When FeCoIrAl [P4mm, no. 99] is calculated with DFT-r2SCAN (remark: the magnetic order is undecided), the maximum atomic magnetic moment μ_max is 3.26 Bohr magnetons, the J_s is 1.15 T, the abs(P(E_F)) is 7 % and the E(lowest non-FM order) − E(FM) is 3 meV per magnetic atom.
We ran DFT-r2SCAN on SrCr2O4 [Fd-3m, no. 227] and found that its maximum atomic magnetic moment μ_max is 2.50 Bohr magnetons, its J_s is 0.80 T and its E(lowest non-FM order) − E(FM) is 3.8 meV per magnetic atom.